Computed values

compound  space group  case  method  remark  result
Ir(CH$_{2}$CHCH$_{2}$)(CO)$_{3}$* → Ir(CH$_{2}$CHCH)(CO)$_{3}$* + H* on Ir(211) precovered with 5.5 H/nm²  -  1.82 nm² surface supercell  RPBE//rev-vdW-DF2  an adsorbed state may be short-lived; it may split as it lands  activation barrier from the adsorbed reactant 0.75 eV
amorphous In-Zn oxide (In:Zn = 1:5)  -  In atom (bonded to 6 O at 2.08 to 2.36 Å), defect-free, quenched sample 5  DFT-r2SCAN  such values missed their lab check, which had only other elements; a learned potential made the glass  quadrupole coupling C_Q of ¹¹⁵In 189 MHz; field-gradient asymmetry η 0.16
the second transition state in the aqueous cleavage of the In-O bond of In(OH)2(H2O)-OSn(OH)3 (a cluster model of an oxide of In, Ga, Zn or Sn, such as IGZO or ITO) by H2O2 (keeping its O-O bond)  -  3 further explicit waters, etchant at 1 mol/L, a path on which the metal first binds the new group; at this point: In-O breaks  ωB97M-V/SMD//B3LYP-D4  -  In-O Wiberg bond order (bond to the leaving group) 0.07; intrinsic atomic orbital charge on the central In 1.61 e; intrinsic atomic orbital charge on the leaving O -0.88 e
bixbyite In$_{2}$O$_{3}$  Ia$\bar{3}$, #206  Ga$_{In}$-N$_{O}$ pair, charge +2, C1 symmetry, local vibrational mode: the 2nd highest of 2, mainly a stretch of Ga-N  PBEsol at r2SCAN's lattice  its lab check passed, but had no case like this; may lie within the host's longitudinal optical band  harmonic wavenumber 613 cm-1